Relaxed structures from a DFT study of SiH3SiH2SiH2 adsorbed on Si-terminated TaSi2(10-12) precovered with 7.9 CH3 per nm²

They can include metastable forms and reference structures, such as a clean host or a free molecule. Learned potentials proposed many of the starting structures, and made any amorphous part.

A slab (C12H43Si63Ta27), relaxed in rev-vdW-DF2 with the first 45 atoms held:
145
Lattice="14.3049 0 0 -4.6427 10.6756 0 0 0 27.5" pbc="T T F"
Si 10.787 1.638 6
Si 6.519 2.264 6.038
Si -0.298 5.197 6
Si 9.74 5.822 6.038
Si 2.923 8.755 6
Si -1.344 9.381 6.038
Si 13.721 0.529 6.488
Si 2.636 4.087 6.488
Si 5.857 7.646 6.488
Ta 8.317 0.564 6.88
Si 4.068 1.101 6.86
Ta 11.538 4.123 6.88
Si 7.289 4.66 6.86
Ta 0.454 7.681 6.88
Si 10.509 8.218 6.86
Ta 0.257 3.004 7.31
Ta 3.478 6.563 7.31
Ta 6.698 10.121 7.31
Ta 1.67 0.107 7.74
Ta 4.891 3.665 7.74
Ta 8.112 7.224 7.74
Si 9.069 3.049 7.759
Si -2.015 6.607 7.759
Si 1.205 10.166 7.759
Si 12.182 1.921 8.132
Si 1.098 5.48 8.132
Si 4.319 9.038 8.132
Si 6.761 2.045 8.581
Si 2.493 2.671 8.62
Si 9.981 5.604 8.581
Si 5.714 6.229 8.62
Si -1.103 9.162 8.581
Si 8.935 9.788 8.62
Si 9.695 0.936 9.069
Si -1.389 4.494 9.069
Si 1.831 8.053 9.069
Si 0.042 1.508 9.442
Si 3.263 5.067 9.442
Si 6.483 8.625 9.442
Ta 4.291 0.971 9.461
Ta 7.512 4.53 9.461
Ta 10.733 8.088 9.461
Ta 10.536 3.411 9.891
Ta -0.548 6.97 9.891
Ta 2.672 10.528 9.891
Ta 11.953 0.476 10.33
Si 5.06 3.494 10.302
Ta 0.877 4.088 10.303
Si 8.269 7.017 10.323
Ta 4.084 7.63 10.278
Si -2.818 10.557 10.296
Si 8.196 2.32 10.661
Si 11.418 5.889 10.662
Si 0.319 9.424 10.666
Si 1.679 6.669 11.148
Si 12.789 3.068 11.241
Si 2.702 2.497 11.275
Si 5.917 6.039 11.273
Si 4.899 10.182 11.277
Si 9.128 9.574 11.356
Si 5.643 1.455 11.678
Si 8.861 4.951 11.75
Si -2.209 8.497 11.809
Ta 3.485 5.003 11.944
Ta 0.342 1.423 11.974
Ta 6.698 8.485 11.989
Si -0.724 5.509 12.139
Si 2.49 9.068 12.098
Si 10.38 1.916 12.154
Ta 3.339 0.244 12.29
Ta 6.578 3.786 12.364
Ta 9.804 7.293 12.371
Ta 11.147 4.472 12.725
Ta 7.864 0.926 12.752
Si 1.147 4.136 12.901
Si 4.112 7.478 12.909
Ta 0.101 8.043 12.857
Si 12.34 0.551 13.003
Si 4.216 2.825 13.222
Si -3.616 9.94 13.283
Si 7.453 6.402 13.386
Si 1.013 10.447 13.535
Si 8.896 3.16 13.615
Si -2.179 6.732 13.668
Si 1.995 6.361 13.784
H 9.428 0.54 14.211
Si -0.035 2.634 14.283
H 11.738 2.808 14.347
Si 5.54 8.792 14.304
H 6.191 4.138 14.372
H -1.729 4.459 14.43
H 9.727 7.493 14.541
C 6.433 5.238 14.576
H 3.377 10.061 14.615
C 8.829 6.854 14.744
C 12.572 3.399 14.775
H 5.434 5.66 14.756
H -0.277 7.974 14.778
C 4.442 10.31 14.78
C 12.258 0.26 14.912
C 4.124 2.343 15.075
H 8.029 9.937 15.104
C -3.503 9.763 15.185
H 11.25 0.318 15.334
H 3.408 1.538 15.281
H 9.204 6.004 15.325
H 5.122 1.98 15.37
H 8.213 7.502 15.386
Si 0.747 9.091 15.36
H -2.475 9.437 15.405
H 12.882 0.981 15.456
C 9.174 3.253 15.529
H 6.99 5.154 15.522
H 1.007 0.077 15.638
C 2.308 5.875 15.619
C -2.129 6.569 15.595
H 3.867 3.214 15.698
H 2.638 4.829 15.665
H 10.104 9.064 15.668
H 9.775 2.378 15.819
H 4.511 10.608 15.84
H 12.401 3.456 15.862
H 9.702 4.146 15.89
H -1.162 6.126 15.884
C 0.726 2.512 16.029
H 8.204 3.183 16.047
H 11.369 5.932 15.987
H 1.957 8.464 15.995
H 1.755 2.145 16.068
H 3.09 6.506 16.066
H -2.21 7.549 16.082
C 5.748 8.112 16.086
H 1.396 5.984 16.228
H 6.213 7.128 16.199
H 0.704 3.52 16.475
H 4.757 8.081 16.567
H 0.106 1.864 16.67
H 6.353 8.839 16.653
H 3.22 0.161 17.171
Si -0.265 9.905 17.323
H 5.499 0.004 17.953
H 0.033 6.987 18.597
H -2.264 7.755 18.623
Si -0.845 8.178 18.816
H -0.681 8.627 20.233

A slab (C12H43Si63Ta27), relaxed in rev-vdW-DF2 with the first 45 atoms held:
145
Lattice="14.3049 0 0 -4.6427 10.6756 0 0 0 27.5" pbc="T T F"
Si 10.787 1.638 6
Si 6.519 2.264 6.038
Si -0.298 5.197 6
Si 9.74 5.822 6.038
Si 2.923 8.755 6
Si -1.344 9.381 6.038
Si 13.721 0.529 6.488
Si 2.636 4.087 6.488
Si 5.857 7.646 6.488
Ta 8.317 0.564 6.88
Si 4.068 1.101 6.86
Ta 11.538 4.123 6.88
Si 7.289 4.66 6.86
Ta 0.454 7.681 6.88
Si 10.509 8.218 6.86
Ta 0.257 3.004 7.31
Ta 3.478 6.563 7.31
Ta 6.698 10.121 7.31
Ta 1.67 0.107 7.74
Ta 4.891 3.665 7.74
Ta 8.112 7.224 7.74
Si 9.069 3.049 7.759
Si -2.015 6.607 7.759
Si 1.205 10.166 7.759
Si 12.182 1.921 8.132
Si 1.098 5.48 8.132
Si 4.319 9.038 8.132
Si 6.761 2.045 8.581
Si 2.493 2.671 8.62
Si 9.981 5.604 8.581
Si 5.714 6.229 8.62
Si -1.103 9.162 8.581
Si 8.935 9.788 8.62
Si 9.695 0.936 9.069
Si -1.389 4.494 9.069
Si 1.831 8.053 9.069
Si 0.042 1.508 9.442
Si 3.263 5.067 9.442
Si 6.483 8.625 9.442
Ta 4.291 0.971 9.461
Ta 7.512 4.53 9.461
Ta 10.733 8.088 9.461
Ta 10.536 3.411 9.891
Ta -0.548 6.97 9.891
Ta 2.672 10.528 9.891
Ta 11.953 0.476 10.33
Si 5.06 3.494 10.302
Ta 0.877 4.088 10.303
Si 8.27 7.017 10.323
Ta 4.084 7.63 10.277
Si -2.819 10.557 10.296
Si 8.196 2.32 10.661
Si 11.418 5.889 10.662
Si 0.319 9.425 10.666
Si 1.679 6.67 11.148
Si 12.789 3.068 11.242
Si 2.703 2.497 11.274
Si 5.917 6.039 11.272
Si 4.899 10.184 11.277
Si 9.127 9.574 11.356
Si 5.643 1.455 11.678
Si 8.861 4.952 11.75
Si -2.209 8.497 11.809
Ta 3.485 5.004 11.944
Ta 0.342 1.424 11.974
Ta 6.698 8.485 11.989
Si -0.724 5.509 12.139
Si 2.49 9.069 12.098
Si 10.38 1.917 12.155
Ta 3.339 0.244 12.291
Ta 6.578 3.787 12.364
Ta 9.804 7.294 12.371
Ta 11.148 4.473 12.724
Ta 7.865 0.928 12.753
Si 1.148 4.136 12.902
Si 4.111 7.479 12.908
Ta 0.102 8.044 12.858
Si 12.343 0.554 13.003
Si 4.217 2.827 13.22
Si -3.617 9.941 13.282
Si 7.452 6.401 13.386
Si 1.013 10.447 13.535
Si 8.896 3.163 13.615
Si -2.178 6.732 13.668
Si 1.995 6.362 13.784
H 9.425 0.539 14.21
Si -0.034 2.635 14.285
Si 5.539 8.792 14.303
H 11.738 2.806 14.356
H 6.19 4.139 14.372
H -1.73 4.458 14.425
H 9.727 7.489 14.542
C 6.429 5.24 14.576
H 3.376 10.059 14.621
C 8.827 6.852 14.745
C 12.572 3.399 14.777
H 5.429 5.662 14.751
H -0.279 7.975 14.778
C 4.44 10.309 14.78
C 12.256 0.264 14.912
C 4.119 2.342 15.072
H 8.025 9.94 15.106
C -3.508 9.763 15.185
H 11.247 0.324 15.331
H 3.399 1.538 15.274
H 9.2 6.003 15.326
H 5.115 1.974 15.369
H 8.212 7.502 15.386
Si 0.743 9.093 15.362
H -2.481 9.435 15.406
H 12.88 0.985 15.457
C 9.174 3.265 15.529
H 6.982 5.159 15.523
H 1.003 0.076 15.638
C 2.308 5.877 15.62
C -2.129 6.569 15.594
H 3.863 3.212 15.697
H 2.644 4.833 15.666
H 10.098 9.065 15.665
H 9.751 2.377 15.827
H 4.515 10.608 15.84
H 12.406 3.465 15.864
H 9.727 4.147 15.883
H -1.163 6.124 15.883
C 0.725 2.513 16.032
H 8.203 3.226 16.048
H 11.368 5.934 15.987
H 1.948 8.466 16.003
H 1.752 2.14 16.073
H 3.086 6.513 16.067
H -2.207 7.549 16.081
C 5.749 8.113 16.085
H 1.395 5.982 16.227
H 6.214 7.13 16.199
H 0.709 3.522 16.474
H 4.758 8.082 16.567
H 0.1 1.871 16.674
H 6.354 8.841 16.652
H 3.215 0.179 17.157
Si -0.278 9.915 17.318
H 5.488 0.007 17.954
H -0.017 7.001 18.616
H -2.308 7.788 18.604
Si -0.887 8.201 18.814
H -0.74 8.658 20.229

A slab (C12H43Si63Ta27), relaxed in rev-vdW-DF2 with the first 45 atoms held:
145
Lattice="14.3049 0 0 -4.6427 10.6756 0 0 0 27.5" pbc="T T F"
Si 10.787 1.638 6
Si 6.519 2.264 6.038
Si -0.298 5.197 6
Si 9.74 5.822 6.038
Si 2.923 8.755 6
Si -1.344 9.381 6.038
Si 13.721 0.529 6.488
Si 2.636 4.087 6.488
Si 5.857 7.646 6.488
Ta 8.317 0.564 6.88
Si 4.068 1.101 6.86
Ta 11.538 4.123 6.88
Si 7.289 4.66 6.86
Ta 0.454 7.681 6.88
Si 10.509 8.218 6.86
Ta 0.257 3.004 7.31
Ta 3.478 6.563 7.31
Ta 6.698 10.121 7.31
Ta 1.67 0.107 7.74
Ta 4.891 3.665 7.74
Ta 8.112 7.224 7.74
Si 9.069 3.049 7.759
Si -2.015 6.607 7.759
Si 1.205 10.166 7.759
Si 12.182 1.921 8.132
Si 1.098 5.48 8.132
Si 4.319 9.038 8.132
Si 6.761 2.045 8.581
Si 2.493 2.671 8.62
Si 9.981 5.604 8.581
Si 5.714 6.229 8.62
Si -1.103 9.162 8.581
Si 8.935 9.788 8.62
Si 9.695 0.936 9.069
Si -1.389 4.494 9.069
Si 1.831 8.053 9.069
Si 0.042 1.508 9.442
Si 3.263 5.067 9.442
Si 6.483 8.625 9.442
Ta 4.291 0.971 9.461
Ta 7.512 4.53 9.461
Ta 10.733 8.088 9.461
Ta 10.536 3.411 9.891
Ta -0.548 6.97 9.891
Ta 2.672 10.528 9.891
Ta 11.956 0.481 10.332
Si 5.05 3.481 10.295
Ta 0.878 4.091 10.302
Si 8.301 7.029 10.339
Ta 4.089 7.636 10.287
Si -2.822 10.549 10.302
Si 8.194 2.32 10.66
Si 11.415 5.899 10.678
Si 0.316 9.424 10.665
Si 1.681 6.669 11.148
Si 12.791 3.067 11.24
Si 5.896 6.027 11.233
Si 2.696 2.497 11.282
Si 4.888 10.199 11.276
Si 9.138 9.55 11.368
Si 5.643 1.456 11.674
Si 8.878 4.937 11.757
Ta 3.488 5.003 11.948
Si -2.232 8.487 11.86
Ta 0.334 1.412 11.968
Ta 6.681 8.525 11.974
Si -0.722 5.51 12.133
Si 2.487 9.073 12.099
Si 10.381 1.908 12.151
Ta 3.344 0.245 12.289
Ta 6.57 3.79 12.337
Ta 9.78 7.271 12.517
Ta 11.155 4.468 12.729
Ta 7.859 0.933 12.757
Si 1.149 4.129 12.9
Si 4.112 7.494 12.922
Ta 0.109 8.047 12.855
Si 12.326 0.471 13.011
Si 4.227 2.828 13.23
Si 7.333 6.335 13.15
Si -3.595 9.968 13.308
Si 1.011 10.453 13.536
Si 8.895 3.162 13.59
Si -2.151 6.702 13.703
Si 1.995 6.354 13.785
H 9.404 0.566 14.255
Si -0.022 2.612 14.278
H 11.756 2.758 14.297
Si 5.551 8.825 14.3
H 6.334 4.195 14.421
H -1.723 4.416 14.409
C 6.585 5.297 14.588
H 3.369 10.062 14.626
C 12.572 3.355 14.748
C 9.366 7.304 14.813
H -0.263 7.994 14.778
C 4.43 10.316 14.8
C 12.248 0.278 14.934
H 5.618 5.726 14.885
H 8.539 7.996 15.041
C 4.196 2.39 15.096
H 9.078 6.325 15.232
C -3.312 9.924 15.192
H 7.949 9.937 15.166
H 11.247 0.42 15.356
H 12.923 0.972 15.448
H 3.476 1.607 15.362
H 5.2 2.013 15.353
H 10.218 7.626 15.418
Si 0.768 9.094 15.362
H -2.574 9.151 15.443
H 1.744 0.22 15.481
C 9.203 3.377 15.485
H 7.265 5.26 15.45
C 2.301 5.862 15.62
C -1.952 6.469 15.612
H 3.993 3.286 15.704
H 2.609 4.81 15.667
H 9.9 2.59 15.808
H 12.381 3.406 15.832
H 9.633 4.348 15.776
H -0.975 5.991 15.792
H -4.22 9.745 15.784
H 4.494 10.594 15.866
H 1.819 2.34 16.046
C 0.742 2.524 16.024
H 8.257 3.236 16.03
H 11.561 5.84 16.044
H 1.989 8.46 15.966
H 3.095 6.479 16.064
H -1.954 7.427 16.149
H 6.652 7.353 16.118
C 5.882 8.128 16.052
H 1.394 5.989 16.232
H 0.552 3.491 16.517
H 4.95 7.741 16.495
H 0.25 1.744 16.628
H 6.209 8.973 16.679
H 3.319 0.197 17.235
Si -0.194 9.903 17.35
H 0.966 10.634 17.964
H 0.092 6.99 18.632
H -2.208 7.754 18.625
Si -0.792 8.179 18.838
H -0.647 8.634 20.254

A slab (C12H43Si63Ta27), relaxed in rev-vdW-DF2 with the first 45 atoms held:
145
Lattice="14.3049 0 0 -4.6427 10.6756 0 0 0 27.5" pbc="T T F"
Si 10.787 1.638 6
Si 6.519 2.264 6.038
Si -0.298 5.197 6
Si 9.74 5.822 6.038
Si 2.923 8.755 6
Si -1.344 9.381 6.038
Si 13.721 0.529 6.488
Si 2.636 4.087 6.488
Si 5.857 7.646 6.488
Ta 8.317 0.564 6.88
Si 4.068 1.101 6.86
Ta 11.538 4.123 6.88
Si 7.289 4.66 6.86
Ta 0.454 7.681 6.88
Si 10.509 8.218 6.86
Ta 0.257 3.004 7.31
Ta 3.478 6.563 7.31
Ta 6.698 10.121 7.31
Ta 1.67 0.107 7.74
Ta 4.891 3.665 7.74
Ta 8.112 7.224 7.74
Si 9.069 3.049 7.759
Si -2.015 6.607 7.759
Si 1.205 10.166 7.759
Si 12.182 1.921 8.132
Si 1.098 5.48 8.132
Si 4.319 9.038 8.132
Si 6.761 2.045 8.581
Si 2.493 2.671 8.62
Si 9.981 5.604 8.581
Si 5.714 6.229 8.62
Si -1.103 9.162 8.581
Si 8.935 9.788 8.62
Si 9.695 0.936 9.069
Si -1.389 4.494 9.069
Si 1.831 8.053 9.069
Si 0.042 1.508 9.442
Si 3.263 5.067 9.442
Si 6.483 8.625 9.442
Ta 4.291 0.971 9.461
Ta 7.512 4.53 9.461
Ta 10.733 8.088 9.461
Ta 10.536 3.411 9.891
Ta -0.548 6.97 9.891
Ta 2.672 10.528 9.891
Ta 11.941 0.46 10.272
Si 5.097 3.457 10.336
Ta 0.863 4.074 10.296
Si 8.266 6.996 10.318
Ta 4.079 7.621 10.28
Si -2.832 10.568 10.312
Si 8.171 2.316 10.678
Si 11.396 5.883 10.663
Si 0.276 9.447 10.659
Si 2.698 2.484 11.231
Si 5.881 5.994 11.196
Si 1.735 6.669 11.151
Si 4.942 10.199 11.176
Si 12.771 3.082 11.264
Si 9.147 9.575 11.316
Si 8.858 4.894 11.739
Si -2.226 8.518 11.747
Si 5.637 1.383 11.803
Ta 0.305 1.422 11.974
Ta 3.493 5.012 11.99
Ta 6.709 8.481 12.026
Si 2.375 9.023 12.045
Si -0.72 5.454 12.111
Si 10.367 1.884 12.174
Ta 3.328 0.248 12.336
Ta 9.761 7.309 12.411
Ta 6.553 3.749 12.535
Ta 7.904 0.814 12.725
Ta 0.065 7.977 12.738
Ta 11.118 4.487 12.768
Si 12.314 0.617 12.852
Si 1.124 4.048 12.903
Si 4.167 2.822 13.152
Si 7.38 6.215 13.238
Si 4.391 9.088 13.26
Si -3.581 9.962 13.327
Si -2.207 6.78 13.483
Si 4.667 6.759 13.64
Si 8.917 3.07 13.689
Si 0.958 10.257 13.654
Si 1.908 6.349 13.754
H 6.967 8.907 14.061
C 7.412 9.951 14.201
Si -0.188 2.544 14.294
H 11.63 2.971 14.255
H 9.697 7.752 14.308
H 3.093 0.841 14.472
C 3.485 1.888 14.647
H -1.736 4.544 14.616
H 8.393 9.735 14.634
H 8.265 0.494 14.825
C 12.491 3.448 14.791
H -0.219 7.942 14.832
C 6.19 3.598 14.878
C 4.132 10.158 14.861
H 2.611 2.445 15.002
Si 8.835 6.576 15.006
C -1.23 7.427 14.996
H 6.78 10.372 14.993
H 5.22 3.996 15.216
H 6.264 2.567 15.256
C -3.589 9.855 15.261
H 6.954 4.187 15.412
H 5.058 10.363 15.41
H 4.222 1.794 15.453
C 5 6.853 15.539
H 3.476 9.556 15.502
C 9.261 2.818 15.577
H 9.847 5.608 15.557
C 1.882 5.888 15.63
H -0.966 6.577 15.642
H -1.796 8.161 15.578
H -3.672 8.83 15.64
C 0.97 10.341 15.592
H 10.053 2.059 15.672
H 5.774 7.612 15.723
H -2.663 10.29 15.667
H -4.418 10.437 15.684
H 12.238 3.337 15.857
H 2.675 5.17 15.89
H 0.911 5.426 15.865
H 6.091 0.555 16.027
H 5.35 5.898 15.954
H 1.496 9.449 15.966
H -0.064 10.28 15.963
C 0.41 2.278 16.097
H 8.363 2.445 16.089
H 9.597 3.726 16.095
H 4.098 7.159 16.087
H 1.331 1.714 16.256
H 1.987 6.782 16.265
H -0.402 1.756 16.634
H 0.518 3.267 16.573
H 7.461 8.875 16.976
Si 8.281 7.623 17.059
H 7.451 6.601 17.779
H -2.963 7.218 17.889
Si 10.182 8.017 18.398
H -3.725 9.458 18.393
H 9.929 7.607 19.813

A slab (C12H36Si60Ta27), relaxed in rev-vdW-DF2 with the first 45 atoms held:
135
Lattice="14.3049 0 0 -4.6427 10.6756 0 0 0 27.5" pbc="T T F"
Si 10.787 1.638 6
Si 6.519 2.264 6.038
Si -0.298 5.197 6
Si 9.74 5.822 6.038
Si 2.923 8.755 6
Si -1.344 9.381 6.038
Si 13.721 0.529 6.488
Si 2.636 4.087 6.488
Si 5.857 7.646 6.488
Ta 8.317 0.564 6.88
Si 4.068 1.101 6.86
Ta 11.538 4.123 6.88
Si 7.289 4.66 6.86
Ta 0.454 7.681 6.88
Si 10.509 8.218 6.86
Ta 0.257 3.004 7.31
Ta 3.478 6.563 7.31
Ta 6.698 10.121 7.31
Ta 1.67 0.107 7.74
Ta 4.891 3.665 7.74
Ta 8.112 7.224 7.74
Si 9.069 3.049 7.759
Si -2.015 6.607 7.759
Si 1.205 10.166 7.759
Si 12.182 1.921 8.132
Si 1.098 5.48 8.132
Si 4.319 9.038 8.132
Si 6.761 2.045 8.581
Si 2.493 2.671 8.62
Si 9.981 5.604 8.581
Si 5.714 6.229 8.62
Si -1.103 9.162 8.581
Si 8.935 9.788 8.62
Si 9.695 0.936 9.069
Si -1.389 4.494 9.069
Si 1.831 8.053 9.069
Si 0.042 1.508 9.442
Si 3.263 5.067 9.442
Si 6.483 8.625 9.442
Ta 4.291 0.971 9.461
Ta 7.512 4.53 9.461
Ta 10.733 8.088 9.461
Ta 10.536 3.411 9.891
Ta -0.548 6.97 9.891
Ta 2.672 10.528 9.891
Ta 11.949 0.476 10.332
Si 5.056 3.472 10.309
Ta 0.877 4.085 10.311
Si 8.267 7.017 10.319
Ta 4.084 7.629 10.269
Si -2.82 10.577 10.292
Si 8.181 2.308 10.662
Si 11.407 5.881 10.659
Si 0.318 9.446 10.666
Si 1.688 6.667 11.134
Si 2.7 2.499 11.298
Si 12.785 3.068 11.252
Si 5.919 6.031 11.278
Si 4.894 10.182 11.274
Si 9.119 9.595 11.374
Si 5.615 1.394 11.73
Si 8.856 4.948 11.781
Si -2.216 8.5 11.757
Ta 0.335 1.425 11.982
Ta 3.495 5.006 11.95
Ta 6.697 8.481 11.994
Si -0.717 5.475 12.084
Si 2.468 9.054 12.109
Si 10.372 1.929 12.163
Ta 3.327 0.231 12.301
Ta 6.566 3.767 12.366
Ta 9.777 7.319 12.368
Ta 7.836 0.893 12.761
Ta 11.153 4.474 12.75
Ta 0.09 8.002 12.782
Si 1.18 4.192 12.933
Si 4.139 7.473 12.883
Si 12.333 0.614 13.009
Si 4.204 2.816 13.245
Si -3.62 9.937 13.304
Si 7.457 6.409 13.403
Si -2.202 6.763 13.498
Si 8.86 3.135 13.615
Si 0.986 10.377 13.58
Si 2.035 6.479 13.787
H 9.301 0.486 14.254
Si -0.005 2.675 14.287
H 11.789 3.037 14.27
Si 5.552 8.773 14.314
H 6.202 4.14 14.374
H 9.702 7.544 14.54
C 6.434 5.24 14.58
H -1.61 4.6 14.726
H 3.327 9.936 14.709
C 12.642 3.504 14.836
H 5.433 5.662 14.751
C 8.822 6.89 14.767
C 4.386 10.226 14.82
C 12.167 0.352 14.914
H -0.278 8.028 14.902
C -1.21 7.378 15.028
C 4.081 2.44 15.125
C -3.557 9.829 15.229
H 7.938 10.039 15.153
H 11.138 0.41 15.281
H 9.224 6.052 15.348
H 3.515 1.527 15.351
H 8.207 7.538 15.409
H 12.753 1.097 15.467
H 5.11 2.278 15.484
C 9.245 3.345 15.498
H 6.981 5.16 15.531
H -2.528 10.08 15.535
H -0.847 6.511 15.6
H -4.212 10.601 15.645
H 3.631 3.286 15.666
C 2.331 6.175 15.659
H -1.849 7.997 15.668
H -3.832 8.868 15.684
H 9.759 2.427 15.823
H 9.883 4.196 15.778
H 12.389 3.313 15.892
H 3.204 5.534 15.853
H 4.497 10.536 15.874
H 1.709 1.909 16.033
C 0.769 2.464 16.02
H 8.3 3.416 16.06
H 1.446 5.707 16.119
C 5.759 8.073 16.089
H 2.489 7.148 16.152
H 6.286 7.123 16.207
H 0.951 3.462 16.453
H 4.76 7.966 16.543
H 0.058 1.948 16.685
H 6.297 8.835 16.678
